We ran r2SCAN+rVV10 on a chemically disordered alloy of SnSTe (Te fraction 0.5) (space group #62) and found that its mean Sn–S NN distance is 2.65 Å and its mean Sn–Te NN distance is 2.96 Å.
We ran r2SCAN meta-GGA on a chemically disordered alloy of NbTaAs (Nb fraction 0.75) (space group #109) and found that its mean Nb–As NN distance is 2.63 Å and its mean Ta–As NN distance is 2.62 Å.